{"compound": "SrLiP", "space_group": "#187", "method": "AM05", "remark": "without LO-TO splitting", "highest-frequency Γ mode without LO–TO splitting [cm-1]": 441}
{"compound": "KRbS5", "space_group": "#8", "system": "P = 3 GPa", "method": "r2SCAN meta-GGA", "remark": "without LO-TO splitting", "highest-frequency Γ mode without LO–TO splitting [cm-1]": 500}
{"compound": "Bi2HgF8", "space_group": "#12", "method": "DFT (PBEsol)", "remark": "without LO-TO splitting", "highest-frequency Γ mode without LO–TO splitting [cm-1]": 483}
{"compound": "WAu2S4", "space_group": "#121", "method": "DFT-LDA", "remark": "without LO-TO splitting", "highest-frequency Γ mode without LO–TO splitting [cm-1]": 436}